Computed values

NaSbS2, film with its surfaces parallel to the (001) planes, about 11 Å thick, with Li for the outermost Na
functional: HSE06
electron affinity: 4.31 eV

ZrNbNO3 in P21, (100) surface, 10.0 Å film
functional: OFR2
electron affinity: 4.07 eV

(11-20) ScTlGeCl6 surface in P312, 6.7 Å film
functional: HSEsol
electron affinity: 3.06 eV

VMoNbS6, neutral vacant sulfur site (Va_S) (next to 1 Mo and 2 Nb) in a sheet, 27-atom cell
functional: HSE06
remark: doubtful
electron affinity: 5.96 eV

(11-20) KIrSe2 surface in R-3m, 9.7 Å film
functional: TASK
electron affinity: 2.57 eV

(010) Bi4S5Se surface in C2/m, 6.1 Å film
functional: LDA
electron affinity: 4.82 eV

(001) ScAgSe2 surface in P212121, 13.1 Å film
functional: PBEsol
electron affinity: 5.13 eV

Rb2GeBr2I2 in I4/mmm, (100) surface, 13.6 Å film
functional: r2SCAN
electron affinity: 3.57 eV

(010) CaBiO2Cl surface in P21/m, 4.1 Å film
functional: r2SCAN
electron affinity: 2.76 eV

(10-10) Li2TlAsI6 surface in R-3, 8.3 Å film
functional: HSE06
electron affinity: 4.43 eV

Re2SSeTe2 in P-1, two-dimensional crystal, 3 layers
functional: r2SCAN+D3(BJ)
electron affinity: 4.10 eV

AlSCl, two-dimensional crystal
functional: LDA
remark: doubtful
electron affinity: 4.40 eV

(100) Pb3Sn2Se2Te3 surface in C2/m, 12.7 Å film
functional: LDA
electron affinity: 4.32 eV

(11-20) Si4CGe3 surface in P3m1, 7.4 Å film
functional: r2SCAN
electron affinity: 4.43 eV

InAl3P4 in Cm, (010) surface, 9.8 Å film
functional: r2SCAN+D4
electron affinity: 3.77 eV

(001) Mo2RuTe4 surface in P-1, 14.1 Å film
functional: HSE06
electron affinity: 4.53 eV

(11-20) MgZn2O3 surface in P-3m1, 6.0 Å film
functional: OFR2
electron affinity: 4.20 eV

(010) Hg2ZnSeTe2 surface in Cm, 8.8 Å film
functional: HSE03
electron affinity: 4.07 eV

LuVO4, film with its surfaces parallel to the (001) planes, about 8 Å thick (on the ordered crystal's own axes), with S for the outermost O
functional: r2SCAN
electron affinity: 5.72 eV

(001) SrAuP surface in P213, 13.1 Å film
functional: PBEsol
electron affinity: 3.61 eV

(001) Mg2SiO4 surface in Fddd, 10.8 Å film
functional: HSE06
electron affinity: 2.86 eV

MgPb2SSe2 in P3m1, (11-20) surface, 6.1 Å film
functional: r2SCAN
electron affinity: 3.73 eV

(10-10) Pb2SnS2Te surface in P-3m1, 11.1 Å film
functional: HSE06
remark: doubtful: the cell's symmetry or starting geometry may have kept it from a lower structure
electron affinity: 3.80 eV

(11-20) AgCl surface in R3m, 6.3 Å film
functional: HSE12
electron affinity: 3.97 eV
experiment: AgCl (Fm-3m): electron affinity 3 eV

RhSbSe4, two-dimensional crystal
functional: HISS
electron affinity: 5.19 eV

W2SnS5Te in Cm, sheet, 1 layer
functional: MS-PBEl
remark: doubtful
electron affinity: 5.27 eV

PbAt2 in R-3m, two-dimensional crystal, 1 layer
functional: HSE06
electron affinity: 3.68 eV

(11-20) CaAlSiH surface in P3m1, 4.1 Å film
functional: r2SCAN+rVV10
electron affinity: 3.49 eV

(100) CaLa2ThN4 surface in I4/mmm, 5.1 Å film
functional: r2SCAN+D4
electron affinity: 1.35 eV

SiSbTe3 in R-3, two-dimensional crystal, 1 layer
functional: optPBE-vdW
electron affinity: 4.17 eV

(001) MgCuP surface in P4/nmm, 6.1 Å film
functional: PBEsol
electron affinity: 2.94 eV

(11-20) Ga2AlB2As5 surface in R3m, 3.7 Å film
functional: HSEsol
electron affinity: 3.83 eV